With HSE06@PBE, we obtain for sinoite (N2OSi2) a calculated Eg^dir of 6.647 eV.
In the lab, GeTe (Fm-3m) shows a density of 6.16 g/cm³ (cubic, 298 K) and a = 6.012 Å (β, cubic). With DFT-PBEsol, we obtain for rock-salt GeTe a calculated density of 6.493 g/cc, a mean distance to the closest neighbouring atom of 2.947 Å, a lattice parameter along the a axis of 5.895 Å and a shortest distance between germanium and a neighbouring atom of 2.947 Å.